According to r2SCAN+rVV10, CrSeI (001) in #59 has an ionization energy of 5.8 eV.
At the r2SCAN+rVV10 level, BiAg2IO6 (01-12) in #148 shows an ionization energy of 6.0 eV.
According to r2SCAN+rVV10, the (010) face of SrTe (strontium monotelluride) in #63 has an ionization energy of 4.1 eV.
At the r2SCAN+U level, FeCuYBaO5 (112) in #129 shows an ionization energy of 5.1 eV.